Calculated properties

r²SCAN predicts that sodium tetrafluoroaluminate (NaAlF₄) in Cmcm has an elastic stiffness constant C44 of 29.7 GPa, an elastic stiffness constant C55 of 53.4 GPa and an elastic stiffness constant C66 of 38.0 GPa.
r2SCAN+rVV10 shifted to the HSE06 gap gives Cs₂SiTeSeS in C2/m an index of refraction along b at a wavelength of 589 nm of 1.99, an index of refraction at 589 nm along a principal axis tilted 50° from a of 2.14 and an index of refraction at 589 nm for light polarized 14° from the c-axis of 2.26.
r²SCAN predicts that Ga₄AuRh in Imma has a gallium 4p occupation number per atom of 2.0 and an occupied Ga 4p band centre relative to EF of -3.83 eV.
r²SCAN gives AlPtLa₂ in Amm2 a shortest Pt–Al bond length of 2.54 Å, a shortest La–Pt bond length of 2.96 Å and a shortest La–Al bond length of 3.15 Å.
r²SCAN gives ZnCo₄Ti₅ in P4/mmm a maximum local spin magnetic moment μ_spin within a sphere of 1.42 Bohr magnetons.
r²SCAN predicts that NbHf₂Mg₃N₆ in C2/m has a ⟨q_Bader⟩(Mg) of 1.73 e, a ⟨q_Bader⟩(Hf) of 2.33 e, a ⟨q_Bader⟩(Nb) of 2.19 e and a ⟨q_Bader⟩(N) of -2.00 e.
r²SCAN gives GdBi2O4F in P4/mmm a volume of 16 Å³ per atom.
r²SCAN predicts that AgRuS₂O₈ in C2/m has a ⟨q_Bader⟩(Ag) of 0.82 e, a ⟨q_Bader⟩(Ru) of 1.71 e, a ⟨q_Bader⟩(S) of 4.05 e and a ⟨q_Bader⟩(O) of -1.33 e.
r²SCAN predicts that CuTi₂Ge₂ in C2/m has an E_f of -0.5 eV per atom.
r²SCAN gives V₆GeP in Pm3̄ a ⟨q_Bader⟩(V) of 0.51 e, a ⟨q_Bader⟩(Ge) of -1.42 e and a ⟨q_Bader⟩(P) of -1.64 e.
r²SCAN gives Rh₅RuHf₆ in Cmmm an unscreened Drude plasma frequency ħω_p of 5.60 eV, a smallest eigenvalue of the unscreened plasma frequency tensor of 4.96 eV, a lowest plasmon excitation energy of 12.34 eV, a negative of the ratio of the real to the imaginary part of the permittivity at 633 nm of 0.34, a percentage of solar radiation absorbed by an opaque slab of 41 % and a visible transmittance T_vis at a film thickness of 10 nm of 47 %.
r²SCAN predicts that IrRhTi₂ in Cmmm has a bulk modulus B of 226 GPa.
r²SCAN gives SrBi(BO3)2 in C2/c a bismuth 6s occupation number per atom of 1.6, an occupied Bi 6s band centre relative to EF of -8.92 eV, a bismuth 6p occupation number per atom of 1.2, an occupied Bi 6p band centre relative to EF of -5.45 eV, a boron 2p occupation number per atom of 1.0 and an occupied B 2p band centre relative to EF of -5.15 eV.
r2SCAN+U gives iron(II) fluoride (FeF₂) in Pbcn a mean Bader basin volume V_Bader of Fe of 9.7 Å³ and a mean Bader basin volume V_Bader of F of 13.5 Å³.
HSE06 predicts that Fr2KInCl6 in Fm-3m has a calculated direct band gap of 5.13 eV, a calculated E_gap with SO coupling of 5.10 eV and a calculated Eg^dir (with SOC) of 5.10 eV.
r²SCAN predicts that Pt₄Pd₃Mo in I4/mmm has a volume of 15 Å³ per atom.
r²SCAN predicts that Rh₅GeSi₂ in Pbam has an imaginary part of the dielectric constant due to interband transitions at 0.5 eV of 52, an imaginary part of the dielectric constant due to interband transitions at 0.75 eV of 44, an imaginary part of the dielectric constant due to interband transitions at 1 eV of 34, an imaginary part of the dielectric constant due to interband transitions at 1.25 eV of 31, an imaginary part of the dielectric constant due to interband transitions at 1.5 eV of 26 and an imaginary part of the dielectric constant due to interband transitions at 2 eV of 25.
r²SCAN predicts that MoTi in Amm2 has an imaginary part of the dielectric constant due to interband transitions at 3 eV of 19 and an imaginary part of the dielectric constant due to interband transitions at 5 eV of 13.
r²SCAN predicts that BiSn₅Y₈ in I4̄ has an yttrium 4d occupation number per atom of 2.0, an occupied Y 4d band centre relative to EF of -2.19 eV, a tin 5s occupation number per atom of 1.4, an occupied Sn 5s band centre relative to EF of -7.56 eV, a tin 5p occupation number per atom of 3.2 and an occupied Sn 5p band centre relative to EF of -2.13 eV.
r²SCAN gives IrNi₂La in R3m an ωp of 3.51 eV, a Fermi velocity vF (rms) of 3.64 ×10⁵ m/s, a figure of merit ρ0λ of 15.8 ×10⁻¹⁶ Ω m², a lowest plasma frequency ωp of 2.34 eV, a maximum Drude plasma frequency of 3.97 eV and a ρλ along the most favorable axis of 12.8 ×10⁻¹⁶ Ω m².
r²SCAN predicts that LaP₃O₉·3H₂O in P6̄ has a bulk modulus B of 43 GPa.
r²SCAN predicts that InPd₄Ba₂Ge₃ in P4̄m2 has a ⟨q_Bader⟩(Ba) of 1.27 e, a ⟨q_Bader⟩(Pd) of -0.67 e, a ⟨q_Bader⟩(In) of 0.38 e and a ⟨q_Bader⟩(Ge) of -0.09 e.
r2SCAN+U gives Na2Li2NiF6 in P-31m a nickel 3d occupation number per atom of 8.1, a centroid of the occupied Ni 3d PDOS (E_VBM = 0) of -1.34 eV, a fluorine 2p occupation number per atom of 5.8 and a centroid of the occupied F 2p PDOS (E_VBM = 0) of -2.45 eV.
r2SCAN+rVV10 predicts that EuBaSiS₄ in P2₁/m has a conduction-band effective mass of 0.86 m_e.
r²SCAN predicts that Al₂Ru₃Ge in Cmmm has a modulus of rigidity (G) of 120 GPa, a tensile modulus of 308 GPa, a Poisson ratio of 0.28, a ρ of 8.96 g cm⁻³, a K of 231 GPa and a universal elastic anisotropy (AU) of 0.00.
r²SCAN gives Ca3As2F in C2/c an electron mass 11° off the [101] direction of 0.56 m_e and an electron effective mass me* at 26° from a of 2.1 m_e.
r²SCAN gives AlMnYS₄ in Imma an elastic stiffness constant C44 of 39.0 GPa, an elastic stiffness constant C55 of 40.0 GPa and an elastic stiffness constant C66 of 27.9 GPa.
r²SCAN gives Ti2Pt9Ge in P4/mmm a germanium 4p occupation number per atom of 2.6 and an occupied Ge 4p band centre relative to EF of -5.53 eV.
r²SCAN predicts that K4Mo5O15(SeO3)2·2H2O in C2 has an energy separation between the two highest valence bands of 0.01 eV.
HSE06 predicts that Ta₂Sr₃Li₆O₁₁ in Pmma has a calculated direct band gap of 5.95 eV, a calculated E_gap with SO coupling of 5.78 eV and a calculated Eg^dir (with SOC) of 5.92 eV.
r²SCAN gives Al₃MnHf₃Ge₂ in P6̄2m an E_f of -0.5 eV per atom.
r2SCAN+U predicts that Be3Mn4Si3O12Se in P-43n has an unsigned quadrupole coupling constant (QCC) of O of 2.93 MHz, an O NQR frequency ν_NQR (highest line) of 0.781 MHz, an electric field gradient Vzz at Se of 0.096 ×10²¹ V/m² and an asymmetry parameter of the electric field gradient at Se of 0.04.